Computed values

r2SCAN gives a neutral Sb vacancy in silver tin antimonide (AgSnSb) in F-43m, cubic (24-atom cell, chemical potentials of the pure elements) a formation energy of 0.8 eV. HSE12s gives the (110) surface of Ba2GeO2Te2 in P21/m (9.3 Å film) (remark: doubtful: it includes the strain energy of another functional's geometry) a surface energy of 0.4 J/m2. r²SCAN+SOC gives neutral antisite Sb on the Sn sublattice in scandium tin antimonide (Sc5Sn2Sb) in I4/mcm, tetragonal (32-atom simulation cell) a density of states within about 0.4 eV of the Fermi level of 1.064 states/eV per atom. HSE06 gives the intermetallic MgPd6Ag5(010) surface in Cmmm, orthorhombic (d_slab = 18.0 Å) a density of states within about 0.2 eV of the Fermi level of 0.297 states/eV per atom. rVV10 predicts that vanadium molybdenum tantalum sulfide (VMo2TaS8) in P-6m2, hexagonal has a lattice constant a of 3.255 Å and a lattice constant c of 24.54 Å. vdW-DF2 predicts that a neutral Ca vacancy in Ca2PdCu4Ge3 in P-4m2 (30-atom cell, from the pure elements) (remark: doubtful: it includes the strain energy of another functional's geometry) has a formation energy of 2.9 eV. PBEsol predicts that neutral antisite Y on the Mg sublattice in intermetallic CaMgY2 in P4mm, tetragonal (32-atom simulation cell) has a density of states within about 0.4 eV of the Fermi level of 1.296 states/eV per atom. PBEsol predicts that a neutral Ti-on-V antisite in Ti5VAlC3 in R3m (40-atom cell) has a density of states within about 0.4 eV of the Fermi level of 0.551 states/eV per atom. HSEsol predicts that the (001) surface of Rh8Sn in I4/mmm (5.8 Å film) (remark: doubtful: the k-mesh, or the interpolation on it, may be too coarse) has a density of states within about 0.2 eV of the Fermi level of 0.977 states/eV per atom. HSE06 predicts that MnP-type ZrTe in Pnma has a density of states within about 0.4 eV of the Fermi level of 0.346 states/eV per atom, a shear modulus (Hill average) of 52.71 GPa, a Young's modulus (Hill average) of 133.7 GPa, a Poisson's ratio (Hill average) of 0.268, a longitudinal speed of sound in a polycrystal of 4.713 km/s and a transverse speed of sound in a polycrystal of 2.651 km/s. PBEsol gives the (001) surface of La3RhSe2 in I4/mmm (8.9 Å film) a surface energy of 0.4 J/m2. HSE06 gives a neutral C interstitial in intermetallic SrZn in Pnma, orthorhombic (32-atom simulation cell) a density of states within about 0.4 eV of the Fermi level of 0.648 states/eV per atom. MACE-MPA-0 (machine-learned potential) gives a Sc-on-Hf substitution in barium hafnium telluride (Ba2HfTe4) in P2_1/m, monoclinic (substituted fraction x = 1/4) a substitution energy of -0.7 eV. MACE-MPA-0 (machine-learned potential) predicts that the (11-20) face of rubidium europium sulfide (RbEuS2) in R-3m, rhombohedral (d_slab = 6.2 Å) has a surface energy of 0.6 J/m2. HSE06 gives the intermetallic LaYRuPd(110) surface in F-43m, cubic (d_slab = 4.9 Å) a work function of 2.9 eV. HSE06 predicts that Bi substituting for Ge (5-fold site) in La3Pd4Ge4 in C2/m (1 in 12) has a density of states within about 0.4 eV of the Fermi level of 0.486 states/eV per atom.